Q: What does DFT (PBEsol) give for the (110) surface of B2 FeRh in Pm-3m (8.4 Å film)?
A: The electron work function is 4.95 eV.

Task: estimate the DFT (PBE) result for the (11-20) surface of InGa3P4 in P3m1 (7.9 Å film).
Answer: valence band maximum below the vacuum level 5.49 eV

Task: estimate the hybrid DFT (HSE06) result for a neutral Li interstitial in Si3GeO8 in C2 (24-atom cell).
Answer: calculated width of the largest electronic gap close to EF 3.683 eV, calculated energy separation between the highest filled and lowest empty states 1.517 eV, total spin moment ms of the cell 1 μB and largest on-site spin moment 0.290 μB

Q: What does DFT (r2SCAN) give for a (11-20) slab of GaBN2 in P3m1 (8.6 Å film)?
A: The average nearest-neighbor distance is 1.604 Å, the film thickness (nucleus to nucleus) is 7.524 Å and the min. internuclear distance is 1.437 Å.